Simulation summary

- Rb2PbCoF6 [#12]: r²SCAN+U conduction-band density-of-states effective mass 19 m_0, N_c at 300 K 2.1e+21 cm^-3, E(next same-spin CB) − E(lowest CB) 0.50 eV, m_h 9.6 m_0, hole density-of-states effective mass 7.4 m_0, effective valence band density of states (300 K) 5e+20 cm^-3
- C26H6F4N4S4 [#2]: r²SCAN+rVV10 conduction-band density-of-states effective mass 4.6 m_0, N_c at 300 K 2.5e+20 cm^-3, gap to the next-higher conduction band 2.10 eV, m_h 9.3 m_0, hole density-of-states effective mass 7.0 m_0, effective valence band density of states (300 K) 4.6e+20 cm^-3
- Sr4Sn3VO12 [#69]: r²SCAN+U conduction-band density-of-states effective mass 2.1 m_0, N_c at 300 K 7.7e+19 cm^-3, E(next same-spin CB) − E(lowest CB) 0.01 eV, separation between E_c↑ and E_c↓ 0.76 eV, m_h 6.1 m_0, hole density-of-states effective mass 3.2 m_0
- Li4FeO4 [#2]: r²SCAN+U conduction-band density-of-states effective mass 3.5 m_0, N_c at 300 K 1.7e+20 cm^-3, E(next same-spin CB) − E(lowest CB) 0.14 eV, m_h 4.2 m_0, hole density-of-states effective mass 5.6 m_0, effective valence band density of states (300 K) 3.3e+20 cm^-3
- C18H18N8NiO2 [P-1]: r²SCAN+rVV10 conduction-band density-of-states effective mass 8.0 m_0, N_c at 300 K 5.6e+20 cm^-3, E(next same-spin CB) − E(lowest CB) 0.00 eV, separation between E_c↑ and E_c↓ 0.02 eV, m_h 22 m_0, hole density-of-states effective mass 8.4 m_0
- GaSiTe [R-3m]: r²SCAN+rVV10 conduction-band density-of-states effective mass 0.91 m_0, N_c at 300 K 2.2e+19 cm^-3, gap to the next-higher conduction band 0.17 eV, m_h 0.28 m_0, hole density-of-states effective mass 0.42 m_0, effective valence band density of states (300 K) 6.9e+18 cm^-3
- Ba2ThUS6 [#14]: r²SCAN+rVV10 conduction-band density-of-states effective mass 3.2 m_0, N_c at 300 K 1.4e+20 cm^-3, E(next same-spin CB) − E(lowest CB) 0.00 eV, separation between E_c↑ and E_c↓ 0.75 eV, m_h 21 m_0, hole density-of-states effective mass 8.4 m_0
- Na2RhO2F [#164]: r2SCAN conduction-band density-of-states effective mass 6.7 m_0, N_c at 300 K 4.3e+20 cm^-3, gap to the next-higher conduction band 0.22 eV, m_h 9.2 m_0, hole density-of-states effective mass 19 m_0, effective valence band density of states (300 K) 2e+21 cm^-3
- AmI3O9 [#14]: r2SCAN conduction-band density-of-states effective mass 13 m_0, N_c at 300 K 1.1e+21 cm^-3, E(next same-spin CB) − E(lowest CB) 0.00 eV, separation between E_c↑ and E_c↓ 1.59 eV, hole density-of-states effective mass 14 m_0, effective valence band density of states (300 K) 1.3e+21 cm^-3
- K3PrHo2Te6 [#12]: r²SCAN+rVV10 conduction-band density-of-states effective mass 1.4 m_0, N_c at 300 K 4e+19 cm^-3, gap to the next-higher conduction band 0.22 eV, m_h 0.53 m_0, hole density-of-states effective mass 0.97 m_0, effective valence band density of states (300 K) 2.4e+19 cm^-3
- CePrH2Cl4 [P-6m2]: r²SCAN+rVV10 conduction-band density-of-states effective mass 23 m_0, N_c at 300 K 2.7e+21 cm^-3, E(next same-spin CB) − E(lowest CB) 0.00 eV, hole density-of-states effective mass 21 m_0, effective valence band density of states (300 K) 2.4e+21 cm^-3, splitting between the top valence band and the next same-spin band 0.00 eV
- Na2CuHgF6 [#14]: r2SCAN conduction-band density-of-states effective mass 7.2 m_0, N_c at 300 K 4.8e+20 cm^-3, E(next same-spin CB) − E(lowest CB) 0.00 eV, separation between E_c↑ and E_c↓ 0.35 eV, m_h 9.0 m_0, hole density-of-states effective mass 5.5 m_0
- C8H5F3O2 [P21/c]: r²SCAN+rVV10 conduction-band density-of-states effective mass 9.7 m_0, N_c at 300 K 7.6e+20 cm^-3, gap to the next-higher conduction band 0.00 eV, m_h 2.7 m_0, hole density-of-states effective mass 7.0 m_0, effective valence band density of states (300 K) 4.7e+20 cm^-3
- Zn4AsPI2 [I-4]: r²SCAN+rVV10 conduction-band density-of-states effective mass 0.16 m_0, N_c at 300 K 1.6e+18 cm^-3, gap to the next-higher conduction band 0.39 eV, m_h 0.59 m_0, hole density-of-states effective mass 1.7 m_0, effective valence band density of states (300 K) 5.7e+19 cm^-3
- Rb3U2NpSe6 [C2/m]: r²SCAN+rVV10 conduction-band density-of-states effective mass 1.1 m_0, N_c at 300 K 2.9e+19 cm^-3, E(next same-spin CB) − E(lowest CB) 0.01 eV, m_h 4.1 m_0, hole density-of-states effective mass 4.7 m_0, effective valence band density of states (300 K) 2.6e+20 cm^-3
- C4H6O4 [#14]: r²SCAN+rVV10 conduction-band density-of-states effective mass 12 m_0, N_c at 300 K 9.9e+20 cm^-3, gap to the next-higher conduction band 0.00 eV, m_h 9.8 m_0, hole density-of-states effective mass 20 m_0, effective valence band density of states (300 K) 2.3e+21 cm^-3